DFT (PBEsol) gives Sc2HfN [Immm] (remark: without LO-TO splitting) a top zone-centre optical mode of 513 1/cm.
r2SCAN meta-GGA gives W5Cr [P4/mmm] an electronic DOS in a window of about ±0.2 eV centered on the Fermi energy of 0.469 states/eV per atom.
GW (G₀W₀@PBEsol) gives sphalerite TeZn (+1.5% [110]/[001] shear strain) a calculated Eg of 2.09 eV. In the lab, unstrained TeZn (F-43m) shows a band gap of 2.26 eV (bulk).
DFT (PBEsol) gives Ca2Mg3CdSb4 [Cm] a calculated Eg of 0.56 eV.
r2SCAN meta-GGA gives As3GaIn4P2 [R3m] (remark: without LO-TO splitting) a top zone-centre optical mode of 331 1/cm.
HSE06 hybrid DFT gives AlO6RuSr2 [Fm-3m] ((001) plane strained biaxially by +0.5%) (remark: not the ground state) a wavenumber of the lowest-lying optical phonon at the Brillouin zone centre (negative if imaginary) of 16.62 1/cm.
DFT-LDA predicts that CdSe2Zn [P-4m2] ((001) plane strained biaxially by -1%) has an E_strain of 0.954 meV per atom and a mean in-plane stress σ∥ (positive = tensile) of -0.645 GPa.
HSEsol gives HfLa2MgO6 [R-3] (remark: doubtful) an effective mass of electrons of 1.45 m_0.